Compound & Space group & Case & Theory & Remark & Highest zone-center phonon [cm⁻¹] \\
\hline
CaPd2As2 & I4/mmm & - & r2SCAN & without LO-TO splitting & 239 \\
ordered W0.5Mo0.5Se2 & Pmma, #51 & +3% biaxial strain in the (100) plane & PBE+D3(BJ) & without LO-TO splitting & 329 \\